r²SCAN+rVV10//rev-vdW-DF2 run on AlH(CH3)I_ads → AlH(CH3)_ads + I_ads on aluminum-terminated Al3Ta(110) (remark: this method puts whole depositions too far uphill) finished: ΔE of reaction with adsorbates at infinite separation = 0.35 eV
RPBE//rev-vdW-DF2 run on SiH3I_ads → SiH3_ads + I_ads on silicon-terminated Mo3Si(110) (remark: not checked against measurements) finished: ΔE of reaction with adsorbates at infinite separation = -0.10 eV
RPBE//rev-vdW-DF2 run on CH2CCCHCHC(a) → CHCCCHCHC(a) + H(a) on the Rh(211) facet (remark: not checked against measurements) finished: ΔE of reaction with adsorbates at infinite separation = -0.15 eV
optB88-vdW//rev-vdW-DF2 run on surface reaction Al(C2H5)(acac)(ads) → Al(C2H5)(ads) + acac(ads) on Al/Sc-terminated Al3Sc(111), acac: acetylacetonate (remark: this method puts whole depositions too far uphill) finished: ΔE of reaction with adsorbates at infinite separation = 0.13 eV